Sc₂Se₂S (C2/m, monoclinic) was studied in r²SCAN, where its 44 component of the elastic stiffness tensor in Voigt notation equals 40.7 GPa, its 55 component of the elastic stiffness tensor in Voigt notation equals 33.3 GPa, its 66 component of the elastic stiffness tensor in Voigt notation equals 42.8 GPa, its 15 component of the elastic stiffness tensor in Voigt notation equals -1.8 GPa, its 25 component of the elastic stiffness tensor in Voigt notation equals 6.2 GPa and its 35 component of the elastic stiffness tensor in Voigt notation equals -1.6 GPa.
Within r²SCAN, TaRuIrPt (Pmmm, orthorhombic) is found to have a 11 component of the elastic stiffness tensor in Voigt notation of 495 GPa, a 12 component of the elastic stiffness tensor in Voigt notation of 240 GPa, a 13 component of the elastic stiffness tensor in Voigt notation of 228 GPa, a 22 component of the elastic stiffness tensor in Voigt notation of 518 GPa, a 23 component of the elastic stiffness tensor in Voigt notation of 194 GPa and a 33 component of the elastic stiffness tensor in Voigt notation of 534 GPa.
Ag₃(PF₆)Cl₂ (C2/m, monoclinic) was studied in r²SCAN, where its 11 component of the elastic stiffness tensor in Voigt notation equals 47.3 GPa, its 12 component of the elastic stiffness tensor in Voigt notation equals 25.9 GPa, its 13 component of the elastic stiffness tensor in Voigt notation equals 11.7 GPa, its 22 component of the elastic stiffness tensor in Voigt notation equals 27.7 GPa, its 23 component of the elastic stiffness tensor in Voigt notation equals 18.7 GPa and its 33 component of the elastic stiffness tensor in Voigt notation equals 28.4 GPa.
Sc₃FeB₇ (Cmcm, orthorhombic) was studied in r²SCAN, where its 11 component of the elastic stiffness tensor in Voigt notation equals 443 GPa, its 12 component of the elastic stiffness tensor in Voigt notation equals 80.9 GPa, its 13 component of the elastic stiffness tensor in Voigt notation equals 72.2 GPa, its 22 component of the elastic stiffness tensor in Voigt notation equals 398 GPa, its 23 component of the elastic stiffness tensor in Voigt notation equals 87.2 GPa and its 33 component of the elastic stiffness tensor in Voigt notation equals 486 GPa.